Computed values

1. Fe7Ga3(510) surface (C2/m): DFT-r2SCAN E_surf 1.8 J m⁻²